Simulation summary

## W2MoSe2Te4 (space group P-6m2), neutral V_Se, 36 atoms per supercell
r²SCAN+rVV10 results
remark: doubtful: the moment doesn't fit the electron count, so bands are partly filled on this k-mesh
net spin moment of the cell: 0.505 μB
largest spin moment on one atom: 0.202 μB

## wolframite-type magnesium molybdate, Ga_Mo, sublattice concentration 1/4
DFT (PBEsol) results
net spin moment of the cell: 3 μB
largest spin moment on one atom: 0.640 μB

## wolframite-type nickel(II) molybdate, Se_Ni, sublattice concentration 1/4
SCAN+rVV10 results
remark: not the ground state; doubtful: the moment doesn't fit the electron count, so bands are partly filled on this k-mesh
net spin moment of the cell: 5.838 μB
largest spin moment on one atom: 1.636 μB

## ZrTiSnS6, Br_S (site 1 of 2) in a sheet, sublattice concentration 1/24
r²SCAN+rVV10 results
remark: doubtful
net spin moment of the cell: 0.999 μB

## ilmenite NiTiO3 (space group R-3), P substituting for Ti, 1 in 8
WC results
remark: not the ground state
net spin moment of the cell: 15 μB
largest spin moment on one atom: 1.489 μB

## Li2MgI4 (space group Cmmm), neutral V_I (5-fold site), 42 atoms per supercell
MS-B86bl results
net spin moment of the cell: 1 μB
largest spin moment on one atom: 0.085 μB

## Rb2NaMnO4 (space group P21/m), N_O (site 1 of 3), sublattice concentration 1/16
r2SCAN meta-GGA results
net spin moment of the cell: 7 μB
largest spin moment on one atom: 1.547 μB

## B20 cobalt monosilicide, Be_Si, with 25% beryllium
r2SCAN meta-GGA results
net spin moment of the cell: 2.057 μB
largest spin moment on one atom: 0.649 μB

## In5GaP6 (space group P3m1), neutral Ga_P (site 1 of 6), 36 atoms per supercell
DFT (PBEsol) results
remark: doubtful
net spin moment of the cell: 0.094 μB

## Cd2HgS3 (space group P1), Cu_Cd (site 2 of 3), sublattice concentration 1/12
DFT (PBEsol) results
remark: doubtful
net spin moment of the cell: 0.321 μB
largest spin moment on one atom: 0.095 μB

## indium orthovanadate-I, Pb_In (site 1 of 2), sublattice concentration 1/4
AM05 results
net spin moment of the cell: 1 μB
largest spin moment on one atom: 0.135 μB

## GaAl3As4 (space group Cm), neutral As interstitial, 32-atom cell
DFT (PBEsol) results
remark: doubtful
net spin moment of the cell: 0.095 μB
largest spin moment on one atom: 0.027 μB

## magnesium pyrovanadate (space group C2/m), P_O (4-fold site), sublattice concentration 1/21
DFT-LDA results
net spin moment of the cell: 1 μB
largest spin moment on one atom: 0.288 μB

## Na2Pd3O4 (space group Immm), Ga_Pd (site 2 of 2), sublattice concentration 1/12
r2SCAN meta-GGA results
remark: doubtful: the moment doesn't fit the electron count, so bands are partly filled on this k-mesh
net spin moment of the cell: 0.780 μB
largest spin moment on one atom: 0.159 μB

## K3AlO3 (space group C2/m), Pb_Al, sublattice concentration 1/4
r2SCAN meta-GGA results
net spin moment of the cell: 1 μB
largest spin moment on one atom: 0.238 μB

## ordered SnS1.2Se0.8, As_S (site 2 of 3) in a sheet, sublattice concentration 1/12
DFT-LDA results
remark: doubtful
net spin moment of the cell: 0.333 μB
largest spin moment on one atom: 0.105 μB